Compound; Symmetry; Theory; Result
rhombohedral KLaTe2; R-3m, No. 166; r2SCAN's bands fitted to HSE06's (with spin-orbit coupling); band gap of the bands used, in HSE06 with spin-orbit coupling 1.91 eV
orthorhombic Sr2ScGaO5; -; r²SCAN; lattice thermal conductivity in its best direction at 300 K by the Boltzmann equation in r2SCAN 3.18 W/(m K)